Computed values

| Crystal | Symmetry | Case | Theory | Remark | Result | observed |
|---|---|---|---|---|---|---|
| Ba3Pb3P4S16 | C2/m | on the lattice of Ba3Pb3V4S16 | DFT (PBEsol) | - | nearest-neighbor distance averaged over all atoms 2.259 Å; mean P-site bond distance (CN = 4) 2.056 Å | - |
| rhombohedral GaBP₂ | R3m | - | DFT (PBEsol) | - | bulk modulus B_0 111 GPa | - |
| monoclinic MgCdW₂O₈ | P2 | [001] axis strained by +3.6%, remaining dimensions unchanged | MS2 | - | calculated E_g^dir 3.258 eV | - |
| CoFe | R-3m | +1.5% uniaxial strain along [0001] | r2SCAN meta-GGA | - | DOS within ~0.2 eV of E_F 0.718 states/eV per atom; average band velocity magnitude at E_F 3.751 10⁵ m/s; spin polarization near the Fermi level -64.57 %; highest spin moment of any atom 2.763 Bohr magnetons | unstrained CoFe (Pm-3m): ordered moment 2.9 μB (for Fe, ordered alloy, neutron diffraction and magnetometer) |
| MgBiVO5 | P21/c | +2.4% biaxial strain in the (001) plane, other dimensions held | PET-OMat-S (machine-learned potential) | - | E_strained − E_unstrained 8.148 meV/atom; average of the two in-plane principal stresses (tension taken as positive) 3.433 GPa | - |
| Ba2LaNbO6 | C2/m | -1% biaxial strain in the (100) plane | r2SCAN+rVV10 | - | calculated E_g^dir 3.704 eV | - |
| orthorhombic TiNiAl₂ | Pmc2₁ | ε_biax = +1% in the (100) plane | DFT (PBE) | - | DOS within ~0.2 eV of E_F 0.811 states/eV per atom; E_strained − E_unstrained 1.690 meV/atom; average of the two in-plane principal stresses (tension taken as positive) 1.944 GPa | - |
| rhombohedral MgZnSn₂O₆ | R3 | - | HSE06@PBE | - | calculated energy gap 3.8 eV | - |
| monoclinic ordered Hf₀.₅Ti₀.₅Se₂ | P2₁/m | - | DFT (PBE) | doubtful | hole effective mass m_h* harmonically averaged over directions 0.289 m0 | - |
| monoclinic ordered Mg₀.₂₅Zn₀.₇₅O | Cm | -1% [001] uniaxial strain | DFT (PBEsol) | - | first-shell Mg bond distance (max.) 1.976 Å; strain averaged over the two transverse directions 0.362 % | - |
| orthorhombic Sr₂Cu₂CrO₅ | Immm | - | r2SCAN meta-GGA | - | highest spin moment of any atom 3.420 Bohr magnetons | - |
| Na3OCl | Pm-3m | +2% biaxial strain in the (001) plane, other dimensions held | r2SCAN meta-GGA | - | E_strained − E_unstrained 4.031 meV/atom; average of the two in-plane principal stresses (tension taken as positive) 1.720 GPa | - |
| NaCl-type YTe | - | - | DFT-LDA | without LO-TO splitting | top zone-centre optical mode 183 1/cm | - |
| orthorhombic Ba₂BiTaO₆ | Pmm2 | +2% [001] uniaxial strain | DFT (PBE) | - | first-shell Bi bond distance (max.) 2.457 Å; strain averaged over the two transverse directions -0.675 % | - |
| hexagonal Hf₄C₃Si | P6₃/mmc | - | DFT (PBEsol) | doubtful | DOS within ~0.4 eV of E_F 0.196 states/eV per atom | - |
| tetragonal SnSi₁₁ | P4̄m2 | ε_biax = +1% in the (001) plane | GFN1-xTB (tight binding) | without LO-TO splitting | top zone-centre optical mode 451 1/cm | - |
| trigonal K₂As₂SnS₆ | P3̄ | - | SevenNet-0 (machine-learned potential) | doubtful | enthalpy of formation -0.6 eV per atom | - |
| rhombohedral Pb₂MnV₆O₁₈ | R3 | - | PBE+U | - | a 9.988 Å; lattice parameter c 12.49 Å | - |
| orthorhombic SnGeSi₂O₈ | Imm2 | - | SevenNet-l3i5 (machine-learned potential) | without LO-TO splitting | top zone-centre optical mode 870 1/cm | - |
| antiperovskite La3InN | Pm-3m | +2.4% biaxial strain in the (001) plane | RPBE | - | DOS within ~0.2 eV of E_F 0.466 states/eV per atom | - |
| monoclinic Cd₃Zn₂S₃Se₂ | Cm | +2.25% [001] uniaxial strain | DFT (PBEsol) | - | electron effective mass m* 0.10 m0 | - |
| trigonal PbZn₂SSe₂ | P3̄m1 | - | PET-OMAD-S (machine-learned potential) | - | enthalpy of formation -0.4 eV per atom | - |
| YNbO4 | P-4m2 | at 6 GPa | DFT-LDA | doubtful | nearest-neighbor distance averaged over all atoms 2.063 Å; shortest center-to-vertex distance in the O coordination polyhedron 1.991 Å | - |
| rhombohedral CoCu₂Al₂ | R3m | - | LAK | - | total magnetic moment per atom 0.3 μB per atom | - |